{"compound": "SiHF3 adsorbed on W(110)", "method": "r²SCAN+rVV10//rev-vdW-DF2", "remark": "the same calculation in rev-vdW-DF2 missed its lab check on binding energies; some starts fell apart, so it may be short-lived", "adsorption Gibbs free energy ΔG_ads(T, p) at T = 200 °C and p = 10 Pa, harmonic approximation [eV]": 0.77, "adsorption Gibbs free energy ΔG_ads(T, p) at T = 300 °C and p = 10 Pa, harmonic approximation [eV]": 0.99, "adsorption Gibbs free energy ΔG_ads(T, p) at T = 400 °C and p = 10 Pa, harmonic approximation [eV]": 1.20}
{"compound": "MoO₂I* on the Si-terminated hexagonal MoSi₂(101̄1) surface", "method": "optB88-vdW//rev-vdW-DF2", "remark": "the same calculation in rev-vdW-DF2 missed its lab check on binding energies", "adsorption Gibbs free energy ΔG_ads(T, p) at T = 200 °C and p = 10 Pa, harmonic approximation [eV]": -3.39, "adsorption Gibbs free energy ΔG_ads(T, p) at T = 300 °C and p = 10 Pa, harmonic approximation [eV]": -3.08, "adsorption Gibbs free energy ΔG_ads(T, p) at T = 400 °C and p = 10 Pa, harmonic approximation [eV]": -2.78}
{"compound": "P(CH₃)₃ on Cu(111)", "method": "r²SCAN+rVV10//rev-vdW-DF2", "remark": "the same calculation in rev-vdW-DF2 missed its lab check on binding energies", "adsorption Gibbs free energy ΔG_ads(T, p) at T = 200 °C and p = 10 Pa, harmonic approximation [eV]": -0.52, "adsorption Gibbs free energy ΔG_ads(T, p) at T = 300 °C and p = 10 Pa, harmonic approximation [eV]": -0.27, "adsorption Gibbs free energy ΔG_ads(T, p) at T = 400 °C and p = 10 Pa, harmonic approximation [eV]": -0.03}
{"compound": "CH3OH adsorbed on Mo(111)", "method": "RPBE//rev-vdW-DF2", "remark": "the same calculation in rev-vdW-DF2 missed its lab check on binding energies", "adsorption Gibbs free energy ΔG_ads(T, p) at T = 200 °C and p = 10 Pa, harmonic approximation [eV]": 0.77, "adsorption Gibbs free energy ΔG_ads(T, p) at T = 300 °C and p = 10 Pa, harmonic approximation [eV]": 1.00, "adsorption Gibbs free energy ΔG_ads(T, p) at T = 400 °C and p = 10 Pa, harmonic approximation [eV]": 1.23}
{"compound": "Al(CH₃CH(CH₂)CH₃)Cl₂ adsorbed on Al-terminated Al₃Ta(110)", "method": "optB88-vdW//rev-vdW-DF2", "remark": "the same calculation in rev-vdW-DF2 missed its lab check on binding energies", "adsorption Gibbs free energy ΔG_ads(T, p) at T = 200 °C and p = 10 Pa, harmonic approximation [eV]": -0.77, "adsorption Gibbs free energy ΔG_ads(T, p) at T = 300 °C and p = 10 Pa, harmonic approximation [eV]": -0.49, "adsorption Gibbs free energy ΔG_ads(T, p) at T = 400 °C and p = 10 Pa, harmonic approximation [eV]": -0.20}
{"compound": "IrF₅ on Ir(111)", "method": "optB88-vdW//rev-vdW-DF2", "remark": "the same calculation in rev-vdW-DF2 missed its lab check on binding energies", "adsorption Gibbs free energy ΔG_ads(T, p) at T = 200 °C and p = 10 Pa, harmonic approximation [eV]": -2.27, "adsorption Gibbs free energy ΔG_ads(T, p) at T = 300 °C and p = 10 Pa, harmonic approximation [eV]": -1.98, "adsorption Gibbs free energy ΔG_ads(T, p) at T = 400 °C and p = 10 Pa, harmonic approximation [eV]": -1.69}
{"compound": "CH₃CH₂CH₂CH₃ adsorbed on the Al-terminated θ-CuAl₂(001) surface", "method": "optB88-vdW//rev-vdW-DF2", "remark": "the same calculation in rev-vdW-DF2 missed its lab check on binding energies", "adsorption Gibbs free energy ΔG_ads(T, p) at T = 200 °C and p = 10 Pa, harmonic approximation [eV]": 0.67, "adsorption Gibbs free energy ΔG_ads(T, p) at T = 300 °C and p = 10 Pa, harmonic approximation [eV]": 0.89, "adsorption Gibbs free energy ΔG_ads(T, p) at T = 400 °C and p = 10 Pa, harmonic approximation [eV]": 1.11}
{"compound": "CH₃F on Rh(111)", "method": "optB88-vdW//rev-vdW-DF2", "remark": "the same calculation in rev-vdW-DF2 missed its lab check on binding energies", "adsorption Gibbs free energy ΔG_ads(T, p) at T = 200 °C and p = 10 Pa, harmonic approximation [eV]": 0.70, "adsorption Gibbs free energy ΔG_ads(T, p) at T = 300 °C and p = 10 Pa, harmonic approximation [eV]": 0.89, "adsorption Gibbs free energy ΔG_ads(T, p) at T = 400 °C and p = 10 Pa, harmonic approximation [eV]": 1.08}
{"compound": "TiCl₃/TiSi₂(021) adsorption system (C49 phase, Si outermost layer, axes ordered a < c < b)", "method": "rev-vdW-DF2", "remark": "this method missed its lab check on binding energies; the surface itself rearranges", "adsorption Gibbs free energy ΔG_ads(T, p) at T = 200 °C and p = 10 Pa, harmonic approximation [eV]": -1.02, "adsorption Gibbs free energy ΔG_ads(T, p) at T = 300 °C and p = 10 Pa, harmonic approximation [eV]": -0.74, "adsorption Gibbs free energy ΔG_ads(T, p) at T = 400 °C and p = 10 Pa, harmonic approximation [eV]": -0.46}
{"compound": "CH₃NH₂ on Ru(101̄5)", "method": "r²SCAN+rVV10//rev-vdW-DF2", "remark": "the same calculation in rev-vdW-DF2 missed its lab check on binding energies", "adsorption Gibbs free energy ΔG_ads(T, p) at T = 200 °C and p = 10 Pa, harmonic approximation [eV]": -0.51, "adsorption Gibbs free energy ΔG_ads(T, p) at T = 300 °C and p = 10 Pa, harmonic approximation [eV]": -0.27, "adsorption Gibbs free energy ΔG_ads(T, p) at T = 400 °C and p = 10 Pa, harmonic approximation [eV]": -0.03}
{"compound": "CpH adsorbed on Si-terminated IrSi(011) (axes b < a < c)", "method": "r²SCAN+rVV10//rev-vdW-DF2", "remark": "the same calculation in rev-vdW-DF2 missed its lab check on binding energies", "adsorption Gibbs free energy ΔG_ads(T, p) at T = 200 °C and p = 10 Pa, harmonic approximation [eV]": -0.83, "adsorption Gibbs free energy ΔG_ads(T, p) at T = 300 °C and p = 10 Pa, harmonic approximation [eV]": -0.54, "adsorption Gibbs free energy ΔG_ads(T, p) at T = 400 °C and p = 10 Pa, harmonic approximation [eV]": -0.25}
{"compound": "WO₂ adsorbate on the silicon-terminated (112) face of tetragonal-phase WSi₂", "method": "rev-vdW-DF2", "remark": "this method missed its lab check on binding energies; the surface itself rearranges", "adsorption Gibbs free energy ΔG_ads(T, p) at T = 200 °C and p = 10 Pa, harmonic approximation [eV]": -4.48, "adsorption Gibbs free energy ΔG_ads(T, p) at T = 300 °C and p = 10 Pa, harmonic approximation [eV]": -4.20, "adsorption Gibbs free energy ΔG_ads(T, p) at T = 400 °C and p = 10 Pa, harmonic approximation [eV]": -3.92}
{"compound": "Co/Si-terminated CoSi₂(110) with adsorbed Co(CO)₄", "method": "optB88-vdW//rev-vdW-DF2", "remark": "the same calculation in rev-vdW-DF2 missed its lab check on binding energies; a pose with a barely broken bond is lower; some starts fell apart, so it may be short-lived", "adsorption Gibbs free energy ΔG_ads(T, p) at T = 200 °C and p = 10 Pa, harmonic approximation [eV]": -0.28, "adsorption Gibbs free energy ΔG_ads(T, p) at T = 300 °C and p = 10 Pa, harmonic approximation [eV]": 0.03, "adsorption Gibbs free energy ΔG_ads(T, p) at T = 400 °C and p = 10 Pa, harmonic approximation [eV]": 0.33}
{"compound": "Al(CH₃CH(CH₂)CH₃)2(acac)* on Al–Sc-terminated Al₃Sc(111)", "system": "acac: acetylacetonate", "method": "r²SCAN+rVV10//rev-vdW-DF2", "remark": "the same calculation in rev-vdW-DF2 missed its lab check on binding energies", "adsorption Gibbs free energy ΔG_ads(T, p) at T = 200 °C and p = 10 Pa, harmonic approximation [eV]": -0.11, "adsorption Gibbs free energy ΔG_ads(T, p) at T = 300 °C and p = 10 Pa, harmonic approximation [eV]": 0.23, "adsorption Gibbs free energy ΔG_ads(T, p) at T = 400 °C and p = 10 Pa, harmonic approximation [eV]": 0.57}
{"compound": "F* on Co/Si-terminated CoSi(100)", "method": "RPBE//rev-vdW-DF2", "remark": "the same calculation in rev-vdW-DF2 missed its lab check on binding energies", "adsorption Gibbs free energy ΔG_ads(T, p) at T = 200 °C and p = 10 Pa, harmonic approximation [eV]": -3.59, "adsorption Gibbs free energy ΔG_ads(T, p) at T = 300 °C and p = 10 Pa, harmonic approximation [eV]": -3.38, "adsorption Gibbs free energy ΔG_ads(T, p) at T = 400 °C and p = 10 Pa, harmonic approximation [eV]": -3.18}
{"compound": "cyclo[C(CH₂CH₃)CH₂CH₂CH₂CH] ring on the Ru/Si termination of CsCl-type RuSi(110)", "method": "r²SCAN+rVV10//rev-vdW-DF2", "remark": "the same calculation in rev-vdW-DF2 missed its lab check on binding energies", "adsorption Gibbs free energy ΔG_ads(T, p) at T = 200 °C and p = 10 Pa, harmonic approximation [eV]": 0.35, "adsorption Gibbs free energy ΔG_ads(T, p) at T = 300 °C and p = 10 Pa, harmonic approximation [eV]": 0.63, "adsorption Gibbs free energy ΔG_ads(T, p) at T = 400 °C and p = 10 Pa, harmonic approximation [eV]": 0.91}